DFT results

Within r2SCAN+rVV10, CsSr$_{6}$N$_{12}$ (I4/mmm) is found to have an average surface energy γ$_{avg}$ of the Wulff particle of 0.32 J m⁻², a fractional area of the dominant set of symmetry-equivalent faces on the Wulff polyhedron of 57 %, an ECS flatness of 2.73, a crystal elongation from the Wulff construction of 1 and a formation energy of a 5-nanometer particle of -0.596 eV per atom. AgW$_{13}$Te$_{4}$Se$_{22}$ (R3) was studied in r2SCAN+rVV10, where its average surface energy γ$_{avg}$ of the Wulff particle equals 0.40 J m⁻², its fractional area of the dominant set of symmetry-equivalent faces on the Wulff polyhedron equals 68 %, its ECS flatness equals 5.21, its crystal elongation from the Wulff construction equals 1, its Wulff shape sphericity Ψ equals 0.62 and its formation energy of a 5-nanometer particle equals -0.331 eV per atom. Within r²SCAN, delafossite PrCuO$_{2}$ is found to have an average surface energy γ$_{avg}$ of the Wulff particle of 0.74 J m⁻², a fractional area of the dominant set of symmetry-equivalent faces on the Wulff polyhedron of 85 %, an ECS flatness of 1, a crystal elongation from the Wulff construction of 1.49, a Wulff shape sphericity Ψ of 0.84 and a formation energy of a 5-nanometer particle of -2.279 eV per atom. T12-germanium was studied in r2SCAN+rVV10, where its average surface energy γ$_{avg}$ of the Wulff particle equals 1.16 J m⁻², its fractional area of the dominant set of symmetry-equivalent faces on the Wulff polyhedron equals 25 %, its ECS flatness equals 1.05, its crystal elongation from the Wulff construction equals 1, its Wulff shape sphericity Ψ equals 0.98 and its formation energy of a 5-nanometer particle equals 0.253 eV per atom. In experiments on Ge (Fd-3m), the surface energy is 1.06 J/m² ({111} implied). Within r2SCAN+D4, LiSb$_{4}$Te$_{4}$ (P$\bar{3}$m1) is found to have an average surface energy γ$_{avg}$ of the Wulff particle of 0.30 J m⁻², a fractional area of the dominant set of symmetry-equivalent faces on the Wulff polyhedron of 37 %, an ECS flatness of 1.67, a crystal elongation from the Wulff construction of 1, a Wulff shape sphericity Ψ of 0.87 and a formation energy of a 5-nanometer particle of -0.171 eV per atom. Within r2SCAN+U, CsLiNi$_{12}$Ta$_{2}$O$_{18}$ (C2/m) is found to have an average surface energy γ$_{avg}$ of the Wulff particle of 0.63 J m⁻², a fractional area of the dominant set of symmetry-equivalent faces on the Wulff polyhedron of 62 %, an ECS flatness of 3.26, a crystal elongation from the Wulff construction of 1.02, a Wulff shape sphericity Ψ of 0.70 and a formation energy of a 5-nanometer particle of -1.625 eV per atom. La5Ni2Ga2Si4ClF (R3m) was studied in r2SCAN+rVV10, where its average surface energy γ$_{avg}$ of the Wulff particle equals 0.67 J m⁻², its fractional area of the dominant set of symmetry-equivalent faces on the Wulff polyhedron equals 59 %, its ECS flatness equals 3.23, its crystal elongation from the Wulff construction equals 1, its Wulff shape sphericity Ψ equals 0.74 and its formation energy of a 5-nanometer particle equals -1.112 eV per atom. KSc8Se6S6 (P-3m1) was studied in r²SCAN, where its average surface energy γ$_{avg}$ of the Wulff particle equals 0.26 J m⁻², its fractional area of the dominant set of symmetry-equivalent faces on the Wulff polyhedron equals 62 %, its ECS flatness equals 4.15, its crystal elongation from the Wulff construction equals 1, its Wulff shape sphericity Ψ equals 0.66 and its formation energy of a 5-nanometer particle equals -1.941 eV per atom.